a Pca2_1 Hf0.5Zr0.5O2 (001) slab in vacuum (6 cation layers) (polar axis along c, alternating Hf and Zr planes, clean surfaces labeled by the as-cut polarization) was studied in r2SCAN+rVV10 (remark: not checked against measurements; the film left that phase as it relaxed, and what it became depends on the search), where its average bond length of 2-fold coordinated O at the negative polar surface equals 2.03 Å, its average Bader charge of 2-fold cation-coordinated oxygen at the negatively polarized surface equals -1.28 e, its average bond length of 3-fold coordinated O at the negative polar surface equals 2.06 Å, its average Bader charge of 3-fold cation-coordinated oxygen at the negatively polarized surface equals -1.29 e, its average bond length of 4-fold coordinated O at the negative polar surface equals 2.24 Å and its average Bader charge of 4-fold cation-coordinated oxygen at the negatively polarized surface equals -1.36 e. Within r2SCAN+rVV10, a vacuum-separated HfO2 (001) slab containing 6 cation planes and constructed from the tetragonal structure (space group P42/nmc) (Miller indices referred to a 3.6 × 3.6 × 5.2 Å cell, under -3% biaxial strain, clean surfaces) (remark: not checked against measurements) is found to have a mean bond distance from surface O to its 2 nearest-neighbor cations of 1.99 Å and a mean bond distance from surface O to its 4 nearest-neighbor cations of 2.20 Å. an isolated slab with 3 metal-atom layers built from bulk P21/c ZrO2 in the (111) orientation (bare surfaces) was studied in r2SCAN+rVV10 (remark: not checked against measurements), where its mean bond distance from surface O to its 2 nearest-neighbor cations equals 2.01 Å, its Bader partial charge averaged over surface oxygen atoms bridging 2 cations equals -1.26 e, its mean bond distance from surface O to its 3 nearest-neighbor cations equals 2.16 Å, its Bader partial charge averaged over surface oxygen atoms bridging 3 cations equals -1.34 e, its mean bond distance from surface O to its 4 nearest-neighbor cations equals 2.22 Å and its Bader partial charge averaged over surface oxygen atoms bridging 4 cations equals -1.35 e. Within r2SCAN+rVV10, a free-standing (101) film of 4 cation layers cut from anatase (I41/amd) TiO2 (2×1 cell, with 4 H2O taken up on each face per 39 Å² cell) (remark: not checked against measurements) is found to have a mean bond distance from surface O to its 2 nearest-neighbor cations of 1.88 Å, a Bader partial charge averaged over surface oxygen atoms bridging 2 cations of -1.15 e, a mean bond distance from surface O to its 3 nearest-neighbor cations of 1.96 Å, a Bader partial charge averaged over surface oxygen atoms bridging 3 cations of -1.19 e, an average Bader charge of surface H2O not bonded to any cation of 0.01 e and an avg. M–H2O bond length (surface H2O, bound to 1 cation) of 2.17 Å.